LiSb3O4Cl2 [Amm2]
functional: r2SCANh
net magnetic moment μ: 0.00 μ_B/atom

hexafluoroethane [C2/m]
functional: r2SCAN+D4
net magnetic moment μ: 0.00 μ_B/atom

Hf2CoIn [Fm-3m]
functional: r²SCAN
net magnetic moment μ: 0.00 μ_B/atom

TaLaCa₂O₆ [Pc]
functional: r²SCAN
net magnetic moment μ: 0.00 μ_B/atom

Si₂Se [Cmcm]
functional: r²SCAN
net magnetic moment μ: 0.00 μ_B/atom

Ni2In-type GaNiMn
functional: r²SCAN
net magnetic moment μ: 1.33 μ_B/atom

PtAc₆Te₅ [C2/m]
functional: vdW-DF-cx
net magnetic moment μ: 0.00 μ_B/atom

Mo₂RaTeO₉ [P2₁]
functional: r²SCAN
net magnetic moment μ: 0.00 μ_B/atom

Ag2HgGeSe3S [P1]
functional: r2SCAN+rVV10
net magnetic moment μ: 0.00 μ_B/atom

monazite-type lanthanum arsenate
functional: HSE06
net magnetic moment μ: 0.00 μ_B/atom

Cu2MoO5 [C2/m]
functional: r2SCAN+U+rVV10
remark: the magnetic order is undecided
net magnetic moment μ: 0.12 μ_B/atom

ruthenium monoboride [P-6m2]
functional: r²SCAN
net magnetic moment μ: 0.00 μ_B/atom

wurtzite zinc telluride [P6₃mc]
functional: HSE06+D3
net magnetic moment μ: 0.00 μ_B/atom

Zr₃Te₂ [I4/mmm]
functional: optB86b-vdW
net magnetic moment μ: 0.00 μ_B/atom

MgK₂GeSe₄ [I-42m]
functional: r2SCAN+rVV10
net magnetic moment μ: 0.00 μ_B/atom

AlKRb₂O₃ [Cmme]
functional: r²SCAN
net magnetic moment μ: 0.00 μ_B/atom

AlTh₂Si₂ [Immm]
functional: r²SCAN
net magnetic moment μ: 0.00 μ_B/atom

InBaO₃ [Pm-3m]
functional: r²SCAN
net magnetic moment μ: 0.20 μ_B/atom

Sn₂Be₂As₃P [C2]
functional: r²SCAN
net magnetic moment μ: 0.00 μ_B/atom

SnGaO₃ [P-31m]
functional: PBEsol
net magnetic moment μ: 0.00 μ_B/atom

MnSrO₂ [P2/c]
functional: r²SCAN
net magnetic moment μ: 0.00 μ_B/atom

sodium oxalate [P2₁/c]
functional: r²SCAN
net magnetic moment μ: 0.00 μ_B/atom

EuCu3Fe4O12 [Im-3]
functional: r²SCAN
net magnetic moment μ: 0.38 μ_B/atom

karrooite (MgTi2O5) [Cmcm]
functional: r²SCAN
net magnetic moment μ: 0.00 μ_B/atom

Na₃CuCO₇P [P2₁/m]
functional: r2SCAN+U
net magnetic moment μ: 0.00 μ_B/atom

Al₂NiHf₆ [Ama2]
functional: r²SCAN
net magnetic moment μ: 0.00 μ_B/atom

BaNa₆I₈ [Fm-3m]
functional: r2SCAN+rVV10
net magnetic moment μ: 0.00 μ_B/atom

pyrite-type manganese ditelluride
functional: r²SCAN
net magnetic moment μ: 0.00 μ_B/atom

Ru₂BiO₆ [P-31m]
functional: r²SCAN
net magnetic moment μ: 0.00 μ_B/atom

Cd₂HgMgSe₄ [I-42m]
functional: r2SCAN+rVV10
net magnetic moment μ: 0.00 μ_B/atom

Ca2ZnN [Cmcm]
functional: PBEsol
net magnetic moment μ: 0.00 μ_B/atom

ZnNi₃Y₄ [Pmm2]
functional: r²SCAN
net magnetic moment μ: 0.00 μ_B/atom